Computed values

tetragonal Ru4Sc5ZrMg2 in I4/mmm by rMS-RPBEl (remark: doubtful: it includes the strain energy of another functional's geometry) → energy of mixing ΔE_mix (reference states: MgSc3Ru2 and MgZr3Ru2, both in space group P4/mmm) -40.14 meV atom⁻¹